| compound | symmetry | case | method | remark | mean outward shift of the defect site's first shell of neighbours [Å] | largest shift of a host atom [Å] |
|---|---|---|---|---|---|---|
| La2ScAlO6 | R-3 | neutral Sc-on-La antisite, 30-atom cell | PBE | doubtful: the cell, or its vacuum, may be too small for this result | -0.313 | 0.321 |
| alpha-quartz SiO2 | P3221 | neutral O vacancy, 27-atom cell | PBEsol | - | -0.305 | 0.514 |